When YLaO2 (R-3m, #166) is calculated with DFT-PBEsol, the incompressibility is 102 GPa.